Simulation summary

| compound | symmetry | system | theory | remark | result |
|---|---|---|---|---|---|
| NH2/NH-terminated β-Si3N4(0001) with 6.0 NH2 nm⁻² and 6.0 NH nm⁻² | - | Ta atom (in C8H21N3Ta; bonded to 3 N, and to N of the surface) of the adsorbed product of the step N-Ta(NtBu)(NEt2)2* + NH3 → N-Ta(NtBu)(NH2)(NEt2)* + HNEt2 (earlier: Ta(NtBu)(NEt2)3 binds at N-H and loses NEt2 as HNEt2), coverage 0.67 per nm² | r2SCAN ΔSCF on r2SCAN+rVV10 geometries | its lab check passed, but had no case like this; its calibration, in a metal, may not carry over; the product may have lower forms; less sure for a transition metal in a compound | Ta 4f7/2 core-level binding energy (CLBE, from the surface's pre-adsorption vacuum level, aligned to one measured peak) 28.43 eV |
| wurtzite AlN | P63mc | Os on Al's site, charge +3, spin 1, about C3v symmetry, nucleus: N with 1 Os at 1.90 Å and 3 Al at 2.01 Å, 1.9 Å from the atom with the most spin | PBEsol on HSE06 geometries | - | ¹⁴N Fermi contact hyperfine constant 0.03 MHz; ¹⁴N anisotropic hyperfine constant b (A∥ = a + 2b) -2.50 MHz; quadrupolar coupling constant CQ for nitrogen-14 1.75 MHz; ∫(ρ↑ − ρ↓) dV over the atom's Voronoi cell 0.187 electrons |